DFT results

crystal	symmetry	functional	result
Na2MgPo2	#72	r2SCAN+rVV10	effective mass of holes in the c direction 0.55 mₑ; effective hole mass parallel to b 0.78 mₑ; hole eff. mass (a direction) 2.7 mₑ
barium lanthanum oxide Ba3La4O9	#146	r2SCAN shifted to the HSE06 gap	n_∞ 1.94; optical dielectric constant 3.75; n at 589 nm 1.98; birefringence in the long-wavelength limit 0.013; Δn at 589 nm 0.014; Abbe value 34
Ti5WFe4 intermetallic	#123	r2SCAN meta-GGA	average volume per atom 13.4 Å³ per atom
LiPrPtSn intermetallic	#216	r2SCAN meta-GGA	average volume per atom 20.4 Å³ per atom
manganese ruthenium zinc phosphide Mn3Ru3ZnP4	#187	r2SCAN meta-GGA	unscreened plasma frequency 2.02 eV; rms band velocity at the Fermi level 1.92 ×10⁵ m/s; product of resistivity and mean free path 28.2 ×10⁻¹⁶ Ω m²; lowest plasma frequency ω_p 1.82 eV; Drude plasma energy (maximum over directions) 2.12 eV; ρλ product along the best axis 26.6 ×10⁻¹⁶ Ω m²
scandium aluminum oxide Sc3AlO	#221	r2SCAN meta-GGA	Sc 3d partial density of states at the Fermi level per eV per Sc atom 0.95; Al 3p partial density of states at the Fermi level per eV per Al atom 0.037; O 2p partial density of states at the Fermi level per eV per O atom 0.056
KBePO4	#33	r2SCAN meta-GGA	average net Bader charge per K atom 0.89 e; average net Bader charge per Be atom 1.77 e; average net Bader charge per P atom 3.90 e; average net Bader charge per O atom -1.64 e
BaLaNiNbO6	#1	r2SCAN+U	V_zz at the Nb nucleus -0.82 ×10²¹ V/m²; EFG asymmetry (Nb) 0.83; size of the Nb NMR quadrupolar coupling C_Q 6.38 MHz; highest Nb NQR frequency 1.00 MHz